First-principles data

At the PBE+D3(BJ) level, SnHfP$_2$I$_2$ [Pm] shows an average I-site bond length (first coordination sphere) of 2.959 Å.